Simulation summary

Crystal & Case & Functional & Remark & Stable charge state at the VBM of GaN [e] & q(E$_{F}$ = E$_{CBM}$), GaN [e] \\
\hline
interstitial O atom near the interface of Al$_{2}$SiO$_{5}$ with GaN(0001) & 3.1 Å into the amorphous Al2SiO5 from interface 2, the N face, (000-1), of GaN against Al2SiO5, bonded to 1 Al + 1 O at charge +1, bonded to 1 Al + 1 Si at charge -2 & HISS & one site in one model; shallow levels aren't counted; includes a wider rearrangement of the stack; the defect moves or rebonds away from this site & 1 & -2 \\
Fe_Ga near the Al$_{2}$O$_{3}$/GaN(0001) interface & 3.4 Å into the GaN from interface 1, the Ga face, (0001), of GaN against Al2O3 & TASK & one site in one model; shallow levels aren't counted & 0.00 & -1 \\